Simulation summary

[RPA@PBEsol//r2SCAN+rVV10] H₂S on the (101) surface of α-cristobalite SiO₂ carrying 4.9 F atoms per nm², non-dissociative adsorption, θ = 0.61 nm⁻² (remark: not checked against measurements): adsorption energy, defined as E(adsorbate/surface) − E(surface) − E(free adsorbate) = -0.17 eV
[r2SCAN+rVV10] pyridine adsorbed on bare NiAl(110), coverage 1.08 per nm², intact (remark: this method missed its lab check): adsorption energy, defined as E(adsorbate/surface) − E(surface) − E(free adsorbate) = -1.13 eV
[rev-vdW-DF2] Al(NMe2)3 adsorbed on bare W(110), non-dissociative adsorption, θ = 0.88 nm⁻² (remark: the same calculation in r2SCAN+rVV10 missed its lab check; counts from the monomer, though the vapour can be largely dimers): adsorption energy, defined as E(adsorbate/surface) − E(surface) − E(free adsorbate) = -3.35 eV
[ωB97M-V//r2SCAN+rVV10] TaCl5 adsorbed on Si0.5Ge0.5(100), with OH on each dimer's Si and H on its Ge, on alternate sides of the row, coverage 0.82 per nm², intact (remark: not checked against measurements; one random arrangement of the alloy): adsorption energy, defined as E(adsorbate/surface) − E(surface) − E(free adsorbate) = -1.51 eV